Compound  Space group  Case  Functional  Calculated band gap [eV]
RbHgTlCl6  P312, no. 149  -  HISS  3.81
RbHS  P21/m  -  evGW0@r2SCAN  5.88
WMo4Ge10  Fmmm, no. 69  (0 1 0) slab, 8.2 Å thick film  r²SCAN  0.00
In2VO5  Cmcm, no. 63  -  r²SCAN  0.36
ScIn2Ga2N5  Cm, no. 8  -  r²SCAN  1.46
HfSeH2  R3m, no. 160  -  GGA-PBEsol  0.26
BaNi2Si  R-3m, no. 166  (10-10) slab, 11.6 Å thick film  HISS  0.00
LaIr4Ge6  -  (001)-oriented slab, thickness: approx. 9 Å, indexing: ordered cell  HSE  0.00
Ti2W  P2_1/m, no. 11  (0 1 0) slab, 4.5 Å thick film  HSE  0.00
Nb12AlSi5C6  P-62m, no. 189  -  GGA-PBEsol  0.00
HfSTe  P3m1, no. 156  -  DFT-LDA  0.00
La2Rh2In3  C2/m, no. 12  (1 0 0) slab, 4.7 Å thick film  HSE  0.00
Fe3Pt  I4/mmm, no. 139  (1 0 0) slab, 3.7 Å thick film  HSE  0.00
Sc4Rh2CoPd  R-3m, no. 166  (10-10) slab, 6.5 Å thick film  GGA-PBEsol  0.00
Cu2HgGeS2Se2  Fmm2, no. 42  (1 1 0) slab, 8.4 Å thick film  HSE12  0.37
In3Te  R-3m, no. 166  -  HSE03+SOC  0.00
Ag3Al5  Cm, no. 8  (0 1 0) slab, 7.3 Å thick film  HSE  0.00
SrMgGe3  Cmcm, no. 63  (0 0 1) slab, 6.1 Å thick film  HSEsol  0.00
PdZn5  Amm2  (010) surface, 5.6 Å film  HSE  0.00
AgZnPS2O2  C2  -  DFT-LDA  1.73
Ag8Cu  -  (100) film, about 9 Å thick ({731} on the underlying cubic axes), with Zn for the outermost Ag  HSE  0.00
Si3Te4  C2/m, no. 12  -  HSE03  0.00
CuAu3Li16  I4/m, no. 87  -  r²SCAN  0.00
MoPt6Ni5  -  (001)-oriented slab, film thickness ca. 11 Å, Miller indices {110} in the underlying tetragonal lattice, Pd substitution at the outermost Ni positions  HSE  0.00